First-principles data

- Si: silicon with 2 Si added, in charge state +2, structure 15f3ba: r²SCAN energy relative to the starting structure -0.88 eV